First-principles data

formula & system & method & remark & isotropic hyperfine coupling constant of ¹⁷⁷Hf [MHz] & axial hyperfine constant b of hafnium-177 with A∥ = a + 2b [MHz] \\
\hline
monoclinic HfO$_{2}$ & Mo dopant on a Hf site, charge -2, spin 1, about C1 symmetry, nucleus: Hf with 7 O at 2.03 to 2.25 Å, 3.16 Å from the atom with the most spin & r²SCAN on HSE06 geometries & hardly checked against measurements for such a metal; this charge is never the stable one; the isotropic part lacks core polarization & 12.5 & 0.26 \\